Computed values

Task: estimate the HSE06-D3(BJ)//r2SCAN+rVV10 result for the etch step (*N)SiF3 + HF(g) → *NH + SiF4(g) (HF breaking the last Si-N back bond, with a neighbouring group of the surface as the proton's relay; once the site has reacted with 2 HF; the site also has a dative bond to *NH2) on (10-10) surface of β-Si3N4 terminated by NH2 (4.5 nm⁻²) and NH (4.5 nm⁻²) (1.32 nm² cell).
Answer: calculated gap of the thin slab with its surface states (before the step) 4.70 eV, highest occupied level of the slab (before the step, relative to vacuum) -5.64 eV, lowest unoccupied level of the slab (before the step, relative to vacuum) -0.94 eV, calculated gap of the thin slab with its surface states (after the step, with any gaseous product gone) 4.59 eV, highest occupied level of the slab (after the step, with any gaseous product gone, relative to vacuum) -5.48 eV and lowest unoccupied level of the slab (after the step, with any gaseous product gone, relative to vacuum) -0.89 eV

Task: estimate the r2SCAN+rVV10 result for the reaction O-H* + InCp → O-In* + CpH (first ligand exchange) on monoclinic HfO2(-111) bearing 2.3 terminal OH and 2.3 bridging OH per nm² (hydroxylated) (1.31 nm² cell) (remark: other bonds change too).
Answer: calculated gap of the thin slab with its surface states (after the step, with any gaseous product gone) 3.89 eV